the reaction chd* → cyclo[CH2CHCHCHCHCH]* + H* on Rh(111) precovered with 1.9 acac per nm², 1.57 nm² cell, acac: acetylacetonate, chd: 1,3-cyclohexadiene
functional: rev-vdW-DF2
remark: this method missed its lab check on clean surfaces' barriers; the clean surface's cell may differ in width; the clean surface's value is doubtful
transition-state destabilisation relative to the clean surface, both energies referenced to the gas (positive = less stable): 0.22 eV

the reaction SiH4* + Cl* → SiH3* + HCl* on Si-terminated tetragonal WSi2(112) precovered with 8.0 Cl per nm², 1.24 nm² cell
functional: RPBE//rev-vdW-DF2
remark: the layer has a lower arrangement that the search missed; the barrier may be too high, as the path starts above the reactants' lowest state; the surface itself rearranges; the layer rearranges into a higher form than its reference, and a lower one may exist; may include a further rebuilding of the surface
transition-state destabilisation relative to the clean surface, both energies referenced to the gas (positive = less stable): 2.43 eV